Simulation summary

formula  case  theory  remark  result
H impurity at the bcc Mo Σ7 (321)[-111] symmetric tilt GB  1 solute atom per 0.93 nm²  RPBE  the same calculation in r2SCAN missed its lab check  segregation energy from an interstitial site in bulk Mo (negative if bound) (most stable site) -0.76 eV
interfacial H at coincident Mo(110)/w-AlN(000-1) (N-terminated)  0.84 nm² of interface per solute atom, surface cell ratio 6:5, relative rotation 19.5°, residual AlN strain 1.4% / -0.6%  RPBE  not checked against measurements; an idealized interface, with no sites tried inside the AlN  segregation energy from an interstitial site in bulk Mo (negative if bound) (most stable site) -0.52 eV
C at the coincidence boundary between Mo (110) and 3C-SiC (111) terminated by Si  0.84 nm² of interface per solute atom, surface cell ratio 6:5, relative rotation 19.5°, residual SiC strain 2.3% / 0.2%  RPBE  not checked against measurements; an idealized interface, with no sites tried inside the SiC  segregation energy from an interstitial site in bulk Mo (negative if bound) (most stable site) -1.40 eV
N at the coincidence-site interface joining Mo(001) to TiN(001)  0.79 nm² of interface per solute atom, surface cell ratio 8:9, relative rotation 45°, residual TiN strain -0.7% / -0.7%  DFT (r2SCAN)  not checked against measurements; an idealized interface, with no sites tried inside the TiN  segregation energy from an interstitial site in bulk Mo (negative if bound) (most stable site) -1.90 eV
B segregated to the coincidence interface between Mo(110) and body-centered cubic Ta(110)  1 solute per 0.63 nm², 9:8 surface unit cell match, twist angle 19.5°, Ta strain 1.1% and 1.1%  DFT-PBEsol  not checked against measurements; an idealized interface, with no sites tried inside the Ta; an atom of the conductor has entered the other material  segregation energy from an interstitial site in bulk Mo (negative if bound) (most stable site) -1.88 eV
N at the coincidence interface of Mo(110) with O-terminated α-quartz SiO2(0001)  one solute atom per 1.19 nm², matched at 17:6 surface cells, rotated by 4.7°, SiO2 strained by -0.9% and -4.3%  DFT-PBEsol  not checked against measurements; an idealized interface, with no sites tried inside the SiO2; the partner has distorted  segregation energy from an interstitial site in bulk Mo (negative if bound) (most stable site) -1.53 eV
hydrogen at the coincidence-lattice interface of molybdenum (110) with the (0001) face of β-phase Si3N4  solute in place of Mo, 2.0 Å away from the interface plane, areal density one solute per 1.05 nm², 15:2 cell matching, rotation angle 19.5°, Si3N4 in-plane strains of 3.6% and 1.5%  DFT (r2SCAN)  not checked against measurements; an idealized interface, with no sites tried inside the Si3N4; the solute relaxes over 1 Å off that site  segregation energy from an interstitial site in bulk Mo (negative if bound) 0.00 eV
H segregant at the Ta-terminated Mo(110)/WC-type TaN(0001) coincidence interface  1.05 nm² of interface per solute atom, surface cell ratio 15:14, relative rotation 0.4°, residual TaN strain 1.4% / -0.7%  DFT-PBEsol  not checked against measurements; an idealized interface, with no sites tried inside the TaN  segregation energy from an interstitial site in bulk Mo (negative if bound) (most stable site) -0.85 eV
H at the coincidence boundary between Mo (110) and Ru (0001)  1 solute per 1.05 nm², 15:16 surface unit cell match, twist angle 24.7°, Ru strain 3% and 0.9%  DFT-PBEsol  not checked against measurements; an idealized interface, with no sites tried inside the Ru  segregation energy from an interstitial site in bulk Mo (negative if bound) (most stable site) -0.55 eV